Computed values

Within r²SCAN ΔSCF on r²SCAN+rVV10 geometries, a surface Ru atom (bonded to 9 Ru, and to O and C of the adsorbate; level with the adsorbate-free surface's top heavy atom) beside reacted CoCp(CO)2 (split into C6H5CoO (on Ru) and CO (on Ru)) on bare Ru(0001) surface (surface coverage 0.99 nm⁻²) (remark: its lab check passed, but had no case like this; other products may be lower) is found to have a Ru 3d5/2 core-level binding energy relative to E_F (calibrated against one experimental peak) of 279.89 eV, a Ru 3d5/2 core-level shift with respect to the substrate line of -0.11 eV, an initial-state part of BE(Ru 3d5/2) − BE(substrate Ru 3d5/2) of -0.07 eV and a final-state contribution to the Ru 3d5/2 core-level shift relative to the substrate peak of -0.04 eV.